Calculated properties

GFN1-xTB (tight binding) predicts that GeSi in R-3m (+2% (0001) biaxial strain, out-of-plane dimension fixed) has a strain energy of 10.03 meV per atom and a half-trace of the in-plane stress tensor (compression negative) of 3.261 GPa.
GFN1-xTB (tight binding) predicts that 3C-SiC in F-43m (+2% biaxial strain in the (001) plane, other dimensions held) has a strain energy of 12.76 meV per atom and a half-trace of the in-plane stress tensor (compression negative) of 8.718 GPa.
SevenNet-l3i5 (machine-learned potential) predicts that the strontium lead zirconium oxide SrPbZr2O6 in Pmm2 (uniaxial strain ∥ [010]: +1%) has a strain energy of 0.876 meV per atom and a longitudinal stress in uniaxial tension (+) or compression (−) of 1.848 GPa.
DFT-PBEsol predicts that Ag4Na4SSeTe2 in I4mm (+1.2% (001) biaxial strain) has a strain energy of 0.919 meV per atom and a half-trace of the in-plane stress tensor (compression negative) of 0.623 GPa.
CHGNet 0.3.0+D3(BJ) (machine-learned potential) predicts that the indium aluminum arsenide In3AlAs4 in R3m (-1.5% (0001) biaxial strain) has a strain energy of 1.063 meV per atom and a half-trace of the in-plane stress tensor (compression negative) of -0.442 GPa.
DFT-PBE predicts that Zr2Nb3C2N3 in Cm (+4.5% uniaxial strain along [100]) (remark: doubtful: it includes the strain energy of another functional's geometry) has a strain energy of 9.901 meV per atom.
PBE+D3 predicts that cubic CdF2 (+1.6% (111) biaxial strain) has a strain energy of 2.163 meV per atom and a half-trace of the in-plane stress tensor (compression negative) of 1.556 GPa.
MACE-MPA-0 (machine-learned potential) gives MoB-type BW (-0.8% (001) biaxial strain) a strain energy of 2.797 meV per atom and a half-trace of the in-plane stress tensor (compression negative) of -5.364 GPa.
PET-OMAD-S (machine-learned potential) predicts that TaGa3 in I4/mmm (+2% biaxial strain in the (001) plane) has a strain energy of 10.66 meV per atom and a half-trace of the in-plane stress tensor (compression negative) of 5.251 GPa.
PET-OMAD-S (machine-learned potential) gives the zirconium titanium silicide ZrTiSi4 in F222 (+2.4% (001) biaxial strain) a strain energy of 13.26 meV per atom and a half-trace of the in-plane stress tensor (compression negative) of 5.603 GPa.
DFT-PBE gives the copper indium aluminum selenide Cu2InAlSe4 in I-4 (uniaxial strain ∥ [100]: -3%) (remark: doubtful: it includes the strain energy of another functional's geometry) a strain energy of 5.794 meV per atom.
rev-vdW-DF2 predicts that Cd2OS in P3m1 (+3.6% biaxial strain in the (0001) plane, other dimensions held) has a strain energy of 22.64 meV per atom and a half-trace of the in-plane stress tensor (compression negative) of 4.404 GPa.
SevenNet-0+D3(BJ) (machine-learned potential) gives As2Sb2SeTe5 in Pm (-0.5% (001) biaxial strain) a strain energy of 0.203 meV per atom and a half-trace of the in-plane stress tensor (compression negative) of -0.230 GPa.
MACE-MPA-0+D3(BJ) (machine-learned potential) predicts that YAlO3 in R32 (-3% uniaxial strain along [0001]) has a strain energy of 5.410 meV per atom and a longitudinal stress in uniaxial tension (+) or compression (−) of -4.832 GPa.
DFT-PBEsol gives the silver niobium sulfide AgNbS3 in R3c (uniaxial strain ∥ [1-100]: +3.6%) a strain energy of 4.749 meV per atom and a longitudinal stress in uniaxial tension (+) or compression (−) of 2.322 GPa.
rigid-ion Morse (force field) predicts that CoZnO2 in Cm (-1% biaxial strain in the (001) plane) has a strain energy of 1.192 meV per atom and a half-trace of the in-plane stress tensor (compression negative) of -1.636 GPa.
BKS (force field) predicts that stishovite (O2Si) (uniaxial strain ∥ [110]: +3%) has a strain energy of 12.17 meV per atom and a longitudinal stress in uniaxial tension (+) or compression (−) of 16.34 GPa.
SevenNet-l3i5 (machine-learned potential) gives CSiTi2 in R-3m (-0.8% (0001) biaxial strain) a strain energy of 1.471 meV per atom and a half-trace of the in-plane stress tensor (compression negative) of -2.307 GPa.
DFT-r2SCAN gives GeSi7 in C2/m (+1.5% (010) biaxial strain) a strain energy of 6.003 meV per atom and a half-trace of the in-plane stress tensor (compression negative) of 3.124 GPa.
MACE-MPA-0 (machine-learned potential) predicts that TaMoIr3Co3 in Amm2 (+1.5% biaxial strain in the (010) plane, other dimensions held) has a strain energy of 11.73 meV per atom and a half-trace of the in-plane stress tensor (compression negative) of 8.880 GPa.
DFT-PBEsol gives AsPSnZn in I212121 (+1.5% strain along [001], no Poisson relaxation) a strain energy of 1.506 meV per atom and a longitudinal stress in uniaxial tension (+) or compression (−) of 1.496 GPa.
DFT-PBEsol predicts that WGeSi in Cmcm (-1% biaxial strain in the (010) plane) has a strain energy of 4.418 meV per atom and a half-trace of the in-plane stress tensor (compression negative) of -5.031 GPa.
DFT-PBE gives GeSe2Sn in R-3m (uniaxial strain ∥ [1-100]: +0.75%) a strain energy of 0.282 meV per atom and a longitudinal stress in uniaxial tension (+) or compression (−) of 0.522 GPa.
PET-OMAD-S (machine-learned potential) gives GeO4Si in Cmmm (+1.6% (001) biaxial strain) a strain energy of 5.651 meV per atom and a half-trace of the in-plane stress tensor (compression negative) of 6.286 GPa.